Calculated properties

Crystal & System & Theory & Remark & Base-10 logarithm of the per-site reverse rate constant in s⁻¹ at 300 °C and unit coverages \\
\hline
CH3* dissociating into CH2* and H* on Ni/Si-terminated NiSi (111) precovered with 5.2 CH3 per square nanometre & simulation cell of 1.16 nm² in the surface plane & harmonic transition-state theory on rev-vdW-DF2 & this method missed its lab check on clean surfaces' barriers; the layer rearranges into a higher form than its reference, and a lower one may exist & 9.6 \\